DFT results

With HSEsol, we obtain for a (010)-oriented film of FeCo2B (thickness ~10 Å, Mn replacing the outermost Co atoms) a near-Fermi-level density of states (DOS, window half-width ≈ 0.2 eV) of 0.292 states/eV per atom, a spin polarization P close to the Fermi level of -25.05 % and a maximum local spin moment of 3.833 Bohr magnetons.
With PBEsol, we obtain for the (11-20) surface of Ta2W3Mo4 (P-3m1) (6.7 Å film) a near-Fermi-level density of states (DOS, window half-width ≈ 0.2 eV) of 0.958 states/eV per atom.
Calculations on Mn2CoZn (F-43m) with PBEsol (remark: doubtful) yield a near-Fermi-level density of states (DOS, window half-width ≈ 0.2 eV) of 0.776 states/eV per atom, a Fermi-surface average of vF of 1.982 10⁵ m/s, a spin polarization P close to the Fermi level of 79.51 %, a G_VRH of 73.69 GPa, a Young's modulus (Voigt–Reuss–Hill average) of 191.6 GPa and an elastic modulus C11 of 201.6 GPa.
Calculations on a (110)-oriented surface of TaNbGe4 (C2/m) (slab thickness = 9.4 Å) with HSE12+SOC yield a near-Fermi-level density of states (DOS, window half-width ≈ 0.2 eV) of 0.378 states/eV per atom.
With PBEsol, we obtain for the (110) surface of Sc4Ni2GaGe4 (C2/m) (11.4 Å film) a near-Fermi-level density of states (DOS, window half-width ≈ 0.2 eV) of 0.620 states/eV per atom.
With LDA, we obtain for PdSnSe4 (P2/m) a near-Fermi-level density of states (DOS, window half-width ≈ 0.2 eV) of 0.175 states/eV per atom.
With HSE06, we obtain for a (10-11)-oriented surface of IrRh4 (R-3m) (slab thickness = 4.6 Å) a near-Fermi-level density of states (DOS, window half-width ≈ 0.2 eV) of 1.138 states/eV per atom.
Calculations on a (101)-oriented surface of Sc2Sb (P4/nmm) (slab thickness = 11.0 Å) with PBEsol yield a near-Fermi-level density of states (DOS, window half-width ≈ 0.2 eV) of 1.468 states/eV per atom.
With r2SCAN, we obtain for a (11-20)-oriented surface of PdNiAuIn2 (P3m1) (slab thickness = 8.8 Å) a near-Fermi-level density of states (DOS, window half-width ≈ 0.2 eV) of 0.438 states/eV per atom.
Calculations on a (100)-oriented surface of VCoGe (Pnma) (slab thickness = 14.9 Å) with PBEsol yield a near-Fermi-level density of states (DOS, window half-width ≈ 0.2 eV) of 0.725 states/eV per atom.
Calculations on the (100) surface of Ti2Ge (P4/nmm) (11.0 Å film) with PBEsol yield a near-Fermi-level density of states (DOS, window half-width ≈ 0.2 eV) of 1.266 states/eV per atom.
With HSE06, we obtain for a (10-10)-oriented surface of Cu3Sn (P63/mmc) (slab thickness = 14.3 Å) a near-Fermi-level density of states (DOS, window half-width ≈ 0.2 eV) of 0.278 states/eV per atom.
Calculations on a (101)-oriented surface of Ti5RhCo4 (P4/mmm) (slab thickness = 11.5 Å) with BEEF-vdW yield a near-Fermi-level density of states (DOS, window half-width ≈ 0.2 eV) of 0.998 states/eV per atom, a spin polarization P close to the Fermi level of 4.05 % and a maximum local spin moment of 0.804 Bohr magnetons.
With r2SCAN, we obtain for a (100)-oriented surface of Mg2LaZn4 (I4/mmm) (slab thickness = 3.5 Å) a near-Fermi-level density of states (DOS, window half-width ≈ 0.2 eV) of 0.866 states/eV per atom.
With HLE17, we obtain for a (001)-oriented surface of Sr2TcO4 (I4/mmm) (slab thickness = 6.4 Å) a near-Fermi-level density of states (DOS, window half-width ≈ 0.2 eV) of 0.410 states/eV per atom.
Calculations on a (010)-oriented surface of WPt2Ge3 (Pmc21) (slab thickness = 9.3 Å) with HSE06 yield a near-Fermi-level density of states (DOS, window half-width ≈ 0.2 eV) of 0.471 states/eV per atom.
Calculations on the (11-20) surface of BaAuO2 (P63/mmc) (10.5 Å film) with mTASK (remark: doubtful: a missing or small moment may come from starting with too little spin, or none) yield a near-Fermi-level density of states (DOS, window half-width ≈ 0.2 eV) of 1.633 states/eV per atom.
With HISS+SOC, we obtain for Ir3Ni (I4/mmm) a near-Fermi-level density of states (DOS, window half-width ≈ 0.2 eV) of 0.755 states/eV per atom and a Fermi-surface average of vF of 4.292 10⁵ m/s.
With r2SCAN+SOC, we obtain for a (110)-oriented surface of HfTi2C3 (I4/mmm) (slab thickness = 13.3 Å) a near-Fermi-level density of states (DOS, window half-width ≈ 0.2 eV) of 0.137 states/eV per atom.
With HSE03, we obtain for a (10-10)-oriented surface of TiNi2 (P63/mmc) (slab thickness = 12.2 Å) a near-Fermi-level density of states (DOS, window half-width ≈ 0.2 eV) of 0.902 states/eV per atom.
With HSE06, we obtain for the (001) surface of Fe2Ge (I4/mmm) (11.6 Å film) a near-Fermi-level density of states (DOS, window half-width ≈ 0.2 eV) of 0.342 states/eV per atom, a spin polarization P close to the Fermi level of -43.34 % and a maximum local spin moment of 3.021 Bohr magnetons.
With HSE06, we obtain for the (11-20) surface of Hf3ZrBi2P2 (P3m1) (9.5 Å film) a near-Fermi-level density of states (DOS, window half-width ≈ 0.2 eV) of 0.336 states/eV per atom.
With r2SCAN, we obtain for a (101)-oriented surface of ThAsS (P4/nmm) (slab thickness = 3.6 Å) a near-Fermi-level density of states (DOS, window half-width ≈ 0.2 eV) of 0.828 states/eV per atom.
With optPBE-vdW, we obtain for a (110)-oriented film of La5ScZn4 (thickness ~8 Å, Hg replacing the outermost Zn atoms) a near-Fermi-level density of states (DOS, window half-width ≈ 0.2 eV) of 1.161 states/eV per atom.